Calculated properties

compound, symmetry, theory, result
Sr3Au6Zn3Al2Ga, F222, r2SCAN, density 9.085 g/cm^3; nearest-neighbor distance averaged over all atoms 2.743 angstrom; unit-cell parameter a 6.161 angstrom; b-axis lattice constant 11.39 angstrom; lattice parameter c 18.38 angstrom; average distance d_avg from Ga to the 4 nearest atoms 2.633 angstrom
Au6Sn2Bi3Sb, Amm2, r2SCAN, density 12.28 g/cm^3; nearest-neighbor distance averaged over all atoms 2.853 angstrom; unit-cell parameter a 5.791 angstrom; b-axis lattice constant 5.786 angstrom; lattice parameter c 17.49 angstrom; average distance d_avg from Sb to the 6 nearest atoms 2.874 angstrom
monoclinic Ba₂BiSbO₆, -, r2SCAN, density 7.405 g/cm^3; nearest-neighbor distance averaged over all atoms 2.180 angstrom; unit-cell parameter a 10.47 angstrom; b-axis lattice constant 6.042 angstrom; lattice parameter c 6.096 angstrom; conventional-cell β 125.3 °
Ga₂SiSe, "I4̄2d, No. 122", HSE06, density 4.420 g/cm^3; nearest-neighbor distance averaged over all atoms 2.429 angstrom; unit-cell parameter a 5.679 angstrom; lattice parameter c 11.48 angstrom; average distance d_avg from Se to the 4 nearest atoms 2.556 angstrom
NbV₃Cu₈, "C2/m, No. 12", r2SCAN, density 8.393 g/cm^3; nearest-neighbor distance averaged over all atoms 2.458 angstrom; unit-cell parameter a 8.416 angstrom; b-axis lattice constant 7.662 angstrom; lattice parameter c 4.643 angstrom; conventional-cell β 94.60 °
Sn₃SiO₈, "Immm, No. 71", PBEsol, density 6.397 g/cm^3; nearest-neighbor distance averaged over all atoms 1.905 angstrom; unit-cell parameter a 6.168 angstrom; b-axis lattice constant 6.558 angstrom; lattice parameter c 6.574 angstrom; average distance d_avg from Si to the 6 nearest atoms 1.844 angstrom
HfV₅Nb₂Co₄, "I4/mmm, No. 139", PBEsol, density 8.761 g/cm^3; nearest-neighbor distance averaged over all atoms 2.549 angstrom; unit-cell parameter a 4.238 angstrom; lattice parameter c 18.04 angstrom; average distance d_avg from V to the 14 nearest atoms 2.769 angstrom; average distance d_avg from Hf to the 14 nearest atoms 2.782 angstrom
Na₃Cu₃P₂Se₇S, "P1, No. 1", r2SCAN, density 4.061 g/cm^3; nearest-neighbor distance averaged over all atoms 2.339 angstrom; unit-cell parameter a 6.379 angstrom; b-axis lattice constant 6.500 angstrom; lattice parameter c 8.961 angstrom; average distance d_avg from S to the 2 nearest atoms 2.172 angstrom